Within r2SCAN, MgSiAsP (Cc) is found to have a band-gap shift per unit pressure of -41.7 meV/GPa, a calculated V(dE_g/dV) of 2.98 eV, a calculated logarithmic volume derivative of the minimum direct bandgap of 2.98 eV and a bulk modulus B of 71.4 GPa. Within r2SCAN, Pd₈Ge (I4/mmm) is found to have an average QTAIM atomic volume of Pd of 15.0 Å³ and an average QTAIM atomic volume of Ge of 13.2 Å³. Within r2SCAN, Au₂RhMg₆ (P-3m1) is found to have a hyperbolic bandwidth of 0.00 eV and an average interband contribution to Im(ε) in the 800–2500 nm range of 35. Within r2SCAN+rVV10 shifted to the HSE06 gap, Au₃K₂RbP₂ (R-3m) is found to have a calculated onset–gap separation (E_onset − E_gap) of 0.03 eV, a lowest photon energy with direct absorption coefficient α_dir ≥ 10 μm⁻¹ of 2.15 eV, a direct absorption coefficient at 589 nm of 8.3 per μm and a limiting efficiency of a 0.5-micrometre-thick solar cell based on the direct absorption spectrum of 28.4 %.